Computed values

compound; symmetry; case; experiment; theory; electron band mass [m0]
Rb2Se3; Cmc2_1, orthorhombic; uniaxial strain ε = -1.5% along [010]; -; vdW-DF-C09; 0.52
ZnGaInO4; R3m, rhombohedral; biaxial ε∥ = +0.75%, (0001) plane; unstrained ZnGaInO4 (amorphous): electron mass = 0.34 m_e; DFT (r2SCAN); 0.21